Computed values

free-standing (001) slab of polar orthorhombic (Pca21) Hf0.5Zr0.5O2 with 6 cation layers, polar axis c, Hf and Zr in alternate planes, 1×2 cell, with 2 × (OH⁻ added on the positive face and H⁺ added on the negative face), doped with 1 Mg for Hf and 1 O vacancy per 53 Å² cell, dopants in the outermost cation layer at the polarization's positive face; r2SCAN+rVV10 (remark: not checked against measurements); average effective coordination number of Mg 4.6; mean distance from Mg to its bonded neighbours 2.037 Å; avg. Mg partial charge (Bader) 1.69 e; closest Mg-to-O-vacancy distance 2.22 Å; average change in the vectors between bonded atoms far from any dopant 0.01 Å